rutile TiO₂, biaxially strained by +2.25% in the (001) plane, cell otherwise fixed; MACE-MPA-0 (machine-learned potential); E(ε) − E(0) 12.87 meV per atom; average in-plane stress (tensile positive) 8.003 GPa
Zn₆Cd₂SeS₅Te₂ (Cmm2), biaxially strained by +2% in the (001) plane, cell otherwise fixed; PET-OMAD-S (machine-learned potential); E(ε) − E(0) 7.478 meV per atom; average in-plane stress (tensile positive) 2.492 GPa
ordered GaP₀.₃₇₅As₀.₆₂₅ (P2), uniaxial strain ∥ [100]: -1.5%; GFN1-xTB (tight binding); E(ε) − E(0) 1.424 meV per atom; uniaxial stress (+ tensile, − compressive) -1.353 GPa
NbAs (I41md), +3.6% uniaxial strain along [001]; SevenNet-l3i5 (machine-learned potential); E(ε) − E(0) 7.755 meV per atom; uniaxial stress (+ tensile, − compressive) 3.791 GPa
Bi₈Te₉ (R3̄m), (0001) biaxial strain, ε = -1%; GFN1-xTB (tight binding); E(ε) − E(0) 0.899 meV per atom; average in-plane stress (tensile positive) -0.481 GPa
Cr₂CN (P6̄m2), (101̄0) biaxial strain, ε = -1.2%; PET-OMat-S (machine-learned potential); E(ε) − E(0) 5.849 meV per atom; average in-plane stress (tensile positive) -9.820 GPa
SnSe, sheet, +2.4% biaxial strain in its plane; DFT (LDA); E(ε) − E(0) 10.26 meV per atom; mean normal membrane stress (tension positive) 1.421 N/m
α-quartz SiO2 (P3221), -4.5% biaxial strain in the (0001) plane, other dimensions held; non-SCC DFTB (tight binding); E(ε) − E(0) 13.38 meV per atom; average in-plane stress (tensile positive) -4.323 GPa
defect chalcopyrite Al₂CdS₄, (110) biaxial strain, ε = -1.2%; DFT-r2SCAN; E(ε) − E(0) 1.969 meV per atom; average in-plane stress (tensile positive) -1.069 GPa
cubic ZrBaO₃ (Pm3̄m), (110) biaxial strain, ε = +0.8%; DFT-PBE; E(ε) − E(0) 1.620 meV per atom; average in-plane stress (tensile positive) 2.321 GPa
Ga₄PAsSb₂ (Cm), (001) biaxial strain, ε = +0.8%; optB88-vdW; E(ε) − E(0) 1.093 meV per atom; average in-plane stress (tensile positive) 0.801 GPa
Co2NiPt2CuAl6 (Pmm2), +0.8% uniaxial strain along [001]; MACE-MPA-0 (machine-learned potential); E(ε) − E(0) 0.247 meV per atom; uniaxial stress (+ tensile, − compressive) 0.799 GPa